First-principles data

- GaAs [F4̄3m, No. 216], Ga-site As at the Ga-core Frank partial dislocation of vacancy character, partial with b = 1/3⟨111⟩ bounding a (111) stacking fault, ξ ∥ ⟨110⟩, lowest-energy core of those found, 1 defect per 16.0 Å of line length: r2SCAN nearest-neighbor distance of As in bulk, q = +1 2.55 Å, Löwdin partial charge of As in the bulk for the +1 charge state 0.22 e, Hirshfeld magnetic moment of As in the bulk in charge state +1 0.07 μB
- GaN [P63mc], As on N's site at the threading mixed (a+c) dislocation, Burgers vector 1/3⟨11-23⟩, line along [0001], glide plane (1-100), lowest core structure found, one defect per 10.4 Å of line: r2SCAN nearest-neighbor distance of As in bulk, q = 0 2.26 Å, Löwdin partial charge of As in the bulk for the 0 charge state -0.21 e, relaxation volume in the bulk, charge state 0 17.1 Å³
- Si [Fd3̄m, No. 227], As substituting for Si at the 30° Shockley partial, Burgers vector 1/6⟨112⟩, line along ⟨110⟩, glide plane (111), core structure: glide set, with its core atoms paired along the line, one defect per 15.4 Å of line: r2SCAN nearest-neighbor distance of As in bulk, q = +1 2.42 Å, Löwdin partial charge of As in the bulk for the +1 charge state 0.04 e